Computed values

MgZn4O5 (I4/m, No. 87) by DFT-HSE06 -> CBM effective mass 0.25 m₀
SrPbTi2O6 (Pmm2, No. 25) by mBJ (remark: doubtful) -> CBM effective mass 0.95 m₀
ZnGa2HfN4 (I-42m, No. 121) by DFT-r2SCAN -> CBM effective mass 0.36 m₀
Co4P4Se3S (R3, No. 146) by DFT-PBEsol (remark: doubtful: two programs disagree under PBEsol) -> CBM effective mass 3.17 m₀
RbGaSbH (P3m1, No. 156) by TASK -> CBM effective mass 0.09 m₀
Ag3GaP2O8 (C2/m, No. 12) by MGGAC -> CBM effective mass 0.52 m₀
NaAg3Cl3Br (P4/mmm) by r²SCAN+D3(BJ)-ATM -> CBM effective mass 0.28 m₀
In2AlGaB2N6 (P1, No. 1) by DFT (LDA) -> CBM effective mass 0.37 m₀
AgZn2AlSe4 (I-42m, No. 121) by DFT-r2SCAN -> CBM effective mass 0.14 m₀
Cs2Pb2STe2 (C2/m) by DFT-PBEsol -> CBM effective mass 0.61 m₀
RbKCa2P2 (P4mm, No. 99) by WC -> CBM effective mass 0.28 m₀
Cd4ZnS4Te (I-4m2, No. 119) by DFT-PBEsol -> CBM effective mass 0.09 m₀
AgAuAl2O4 (P-3m1, No. 164), superlattice period 2 + 2 by SCAN+rVV10 -> CBM effective mass 0.66 m₀
NaMgTeI (P3m1, No. 156) by DFT-PBEsol -> CBM effective mass 0.19 m₀
MgGeTe2 (P63mc, No. 186) by rVV10 -> CBM effective mass 0.30 m₀
HfTiGe2C4 (P3m1, No. 156) by MS0 (remark: doubtful) -> CBM effective mass 0.81 m₀